With r2SCAN+U, we obtain for molybdenum technetium fluoride (MoTcF₇) (C2, no. 5) an atomic volume of 13.5 Å3/atom.
Calculations on H₆Si₂O (Cmc2₁, no. 36) with r2SCAN+D4 yield a D_calc of 1.01 g cm⁻³ and a decomposition energy ΔE_d (compound minus competing phases) of 66 meV atom⁻¹.
Calculations on barium platinum fluoride (BaPtF₄) (I4/mcm, no. 140) with hybrid DFT (HSE06) yield a theoretical band gap of 4.23 eV.
With r2SCAN+rVV10, we obtain for ScSeI (P4/nmm, no. 129) a net magnetization of 0.00 μB/atom.
Calculations on Ba₂SbBSe₅ (Cm, no. 8) with r2SCAN+rVV10 yield a formation energy per atom of -1.20 eV per atom.
Calculations on Mg₄TeSe₃ (I4̄2m, no. 121) with DD-RSH-CAM with spin-orbit coupling yield a theoretical DD-RSH-CAM minimum direct gap minus fundamental gap of 0.00 eV.
Calculations on antifluorite dimagnesium carbide (spin-paired calculation) with DFT (r2SCAN) yield an atomic volume of 13.3 Å3/atom.
With DFT (r2SCAN), we obtain for CeFeCoB6 (Imm2) a formation energy per atom of -0.47 eV per atom.